Task: estimate the MACE-MPA-0 (machine-learned potential) result for double perovskite Ba₂NbO₆Y (-4.5% strain along the [111] axis, no transverse cell relaxation).
Answer: lowest optical phonon frequency at Γ (imaginary shown as negative) -116.0 cm^-1

Task: estimate the r2SCAN+rVV10 result for ordered Hf₀.₅Zr₀.₅S₁.₅Se₀.₅ [P3m1, no. 156] (under uniaxial strain of +2% in the [0001] direction).
Answer: lowest optical phonon frequency at Γ (imaginary shown as negative) 21.35 cm^-1

Task: estimate the DFT (PBE) result for a sheet of SbScSeTe₂.
Answer: lowest optical phonon frequency at Γ (imaginary shown as negative) 51.87 cm^-1

Q: What does PET-OMAD-S (machine-learned potential) give for orthorhombic BaO₃Pb (under uniaxial strain of +1% in the [100] direction)?
A: The lowest optical phonon frequency at Γ (imaginary shown as negative) is 54.76 cm^-1.

Task: estimate the PET-MAD-S 1.6 (machine-learned potential) result for BiCaSr [Imm2, no. 44].
Answer: lowest optical phonon frequency at Γ (imaginary shown as negative) 46.92 cm^-1

Task: estimate the DFT (PBE) result for AlBN₂ [P3m1, no. 156] (under uniaxial strain of +1.2% in the [0001] direction).
Answer: lowest optical phonon frequency at Γ (imaginary shown as negative) 305.4 cm^-1

Task: estimate the rigid-ion Morse (force field) result for O₄SiTi [Cmmm, no. 65] (+2% biaxial strain in (001), no Poisson relaxation).
Answer: lowest optical phonon frequency at Γ (imaginary shown as negative) -63.93 cm^-1

Q: What does MACE-MPA-0 (machine-learned potential) give for Ba₂O₆PbSn [Fm3̄m, no. 225] (pressurized to 6 GPa)?
A: The lowest optical phonon frequency at Γ (imaginary shown as negative) is -110.3 cm^-1.